We ran HSE on an interstitial Ni atom in Si2ON2 (Cmc2_1) (remark: a lower state may be missing; this method missed its lab check on levels) and found that its zero phonon line (hole capture at charge 0) is 4.30 eV, its relaxation energy (hole capture at charge 0) is 1.90 eV, its mean phonon energy (hole capture at charge 0) is 57 meV, its lower bound on the Huang Rhys factor (hole capture at charge 0) is 33.5, its classical barrier to nonradiative capture (hole capture at charge 0) is 0.76 eV and its emission peak if radiative (hole capture at charge 0) is 2.40 eV. When a Mg-for-Ti substitution in macedonite (PbTiO3) is calculated with DD-RSH-CAM (remark: may be too deep), the zero phonon line (electron capture at charge -1) is 3.24 eV, the relaxation energy (electron capture at charge -1) is 1.06 eV, the mean phonon energy (electron capture at charge -1) is 42 meV, the lower bound on the Huang Rhys factor (electron capture at charge -1) is 25.5, the classical barrier to nonradiative capture (electron capture at charge -1) is 1.11 eV and the emission peak if radiative (electron capture at charge -1) is 2.17 eV. We ran r²SCAN with HSE06 band edges on an interstitial W atom in ZrO2 (P4_2/nmc) (remark: a lower state may be missing) and found that its zero phonon line (electron capture at charge +3) is 2.85 eV, its relaxation energy (electron capture at charge +3) is 0.72 eV, its mean phonon energy (electron capture at charge +3) is 60 meV, its lower bound on the Huang Rhys factor (electron capture at charge +3) is 12.0, its classical barrier to nonradiative capture (electron capture at charge +3) is 1.58 eV and its emission width at 300 K (electron capture at charge +3) is 0.54 eV. When a Zr-for-Li substitution in ferroelectric LiTaO3 (R3c) is calculated with r²SCAN with HSE06 band edges + a polaron self-interaction correction (remark: a charge may not be stable), the zero phonon line (hole capture at charge +2) is 4.74 eV, the relaxation energy (hole capture at charge +2) is 1.02 eV, the mean phonon energy (hole capture at charge +2) is 69 meV, the lower bound on the Huang Rhys factor (hole capture at charge +2) is 14.8, the classical barrier to nonradiative capture (hole capture at charge +2) is 3.37 eV and the emission width at 300 K (hole capture at charge +2) is 0.67 eV. We ran DD-RSH-CAM on a B-for-Al substitution in rhombohedral AlF3 and found that its zero phonon line (electron capture at charge +1) is 10.33 eV, its relaxation energy (electron capture at charge +1) is 2.65 eV, its mean phonon energy (electron capture at charge +1) is 66 meV, its lower bound on the Huang Rhys factor (electron capture at charge +1) is 39.9, its classical barrier to nonradiative capture (electron capture at charge +1) is 5.57 eV and its emission peak if radiative (electron capture at charge +1) is 7.68 eV. We ran DD-RSH-CAM on an Al-for-Mo substitution in 3R-MoS2 (remark: the carriers may be the host's own; this method missed its lab check on levels) and found that its zero phonon line (electron capture at charge 0) is 1.11 eV, its relaxation energy (electron capture at charge 0) is 0.07 eV, its emission peak if radiative (electron capture at charge 0) is 1.04 eV and its emission width at 300 K (electron capture at charge 0) is 0.14 eV. We ran DD-RSH-CAM on a Co-for-Mg substitution in MgAl2O4 spinel (Fd-3m) (remark: this method missed its lab check on levels) and found that its zero phonon line (electron capture at charge +1) is 6.10 eV, its relaxation energy (electron capture at charge +1) is 1.39 eV, its mean phonon energy (electron capture at charge +1) is 92 meV, its lower bound on the Huang Rhys factor (electron capture at charge +1) is 15.2, its classical barrier to nonradiative capture (electron capture at charge +1) is 3.97 eV and its emission peak if radiative (electron capture at charge +1) is 4.71 eV. When Sn on B's site in h-BN (P63/mmc) is calculated with DD-RSH-CAM (remark: this method missed its lab check on levels), the zero phonon line (electron capture at charge +1) is 3.53 eV, the relaxation energy (electron capture at charge +1) is 1.85 eV, the mean phonon energy (electron capture at charge +1) is 65 meV, the lower bound on the Huang Rhys factor (electron capture at charge +1) is 28.6, the classical barrier to nonradiative capture (electron capture at charge +1) is 0.38 eV and the emission peak if radiative (electron capture at charge +1) is 1.68 eV. We ran DD-RSH-CAM on an interstitial W atom in GaN (remark: a lower state may be missing; this method missed its lab check on levels) and found that its zero phonon line (hole capture at charge +2) is 2.00 eV, its relaxation energy (hole capture at charge +2) is 1.31 eV, its emission peak if radiative (hole capture at charge +2) is 0.69 eV and its emission width at 300 K (hole capture at charge +2) is 0.66 eV. We ran r²SCAN with HSE06 band edges on an interstitial Ru atom in 4H-SiC (remark: a lower state may be missing; a charge may not be stable) and found that its zero phonon line (hole capture at charge +1) is 2.19 eV, its relaxation energy (hole capture at charge +1) is 0.28 eV, its mean phonon energy (hole capture at charge +1) is 93 meV, its lower bound on the Huang Rhys factor (hole capture at charge +1) is 3.0, its classical barrier to nonradiative capture (hole capture at charge +1) is 3.33 eV and its emission width at 300 K (hole capture at charge +1) is 0.39 eV. We ran r²SCAN with HSE06 band edges + a polaron self-interaction correction on a K-for-Ga substitution in ZnInGaO4 (R3m) and found that its zero phonon line (electron capture at charge -1) is 1.33 eV, its relaxation energy (electron capture at charge -1) is 1.06 eV, its mean phonon energy (electron capture at charge -1) is 41 meV, its lower bound on the Huang Rhys factor (electron capture at charge -1) is 26.0 and its classical barrier to nonradiative capture (electron capture at charge -1) is 0.02 eV. When a Pd-for-Si substitution in alpha-quartz SiO2 (P3_221) is calculated with DD-RSH-CAM, the zero phonon line (hole capture at charge -2) is 6.77 eV, the relaxation energy (hole capture at charge -2) is 1.47 eV, the mean phonon energy (hole capture at charge -2) is 90 meV, the lower bound on the Huang Rhys factor (hole capture at charge -2) is 16.3, the classical barrier to nonradiative capture (hole capture at charge -2) is 4.77 eV and the emission peak if radiative (hole capture at charge -2) is 5.30 eV. We ran r²SCAN with HSE06 band edges on an interstitial Fe atom in GaP (remark: a lower state may be missing) and found that its zero phonon line (hole capture at charge 0) is 1.37 eV, its relaxation energy (hole capture at charge 0) is 0.45 eV and its emission width at 300 K (hole capture at charge 0) is 0.36 eV. We ran HSE on substitutional Er in Si (remark: not converged with the cell's size; a charge may not be stable; not checked against measurements) and found that its zero phonon line (electron capture at charge 0) is 0.59 eV, its relaxation energy (electron capture at charge 0) is 0.26 eV, its mean phonon energy (electron capture at charge 0) is 25 meV, its lower bound on the Huang Rhys factor (electron capture at charge 0) is 10.7, its classical barrier to nonradiative capture (electron capture at charge 0) is 0.10 eV and its emission peak if radiative (electron capture at charge 0) is 0.32 eV. We ran DD-RSH-CAM on a Zr-for-W substitution in 2H-WSe2 and found that its zero phonon line (electron capture at charge -1) is 0.76 eV, its relaxation energy (electron capture at charge -1) is 0.02 eV, its emission peak if radiative (electron capture at charge -1) is 0.74 eV and its emission width at 300 K (electron capture at charge -1) is 0.08 eV. When an interstitial Cu atom in C-type Y2O3 is calculated with r²SCAN with HSE06 band edges (remark: a lower state may be missing; the carriers may be the host's own), the zero phonon line (electron capture at charge +2) is 4.32 eV, the relaxation energy (electron capture at charge +2) is 1.61 eV and the emission width at 300 K (electron capture at charge +2) is 0.76 eV.